First-principles data

rhombohedral TaNb2WS8 in R3m, neutral Ta_Nb defect (site 2 of 2), 36-site supercell
functional: HSE06+D3(BJ)
density of states within about 0.4 eV of the Fermi level: 0.437 states/eV per atom